DFT results

Task: estimate the r2SCAN result for Fe on Si's site at the 90° Shockley partial in cubic silicon in Fd-3m, #227 (Burgers vector 1/6⟨112⟩, line along ⟨110⟩, glide plane (111), core structure: glide set, with the double-period reconstruction, one defect per 15.4 Å of line) (remark: not checked against measurements).
Answer: transition level above the bulk valence band (0/-1, at the core) 0.37 eV, transition level above the bulk valence band (+1/0, in the bulk) 0.07 eV and transition level above the bulk valence band (0/-1, in the bulk) 0.34 eV

Task: estimate the rev-vdW-DF2 result for CH2C(CH)C(CH2)CH2 adsorbed on Al-terminated RuAl(100).
Answer: net Bader charge on the adsorbate -2.34 e, work function change on adsorption (one adsorbate per 1.07 nm²) 0.64 eV and highest harmonic wavenumber of the adsorbate 3084 cm-1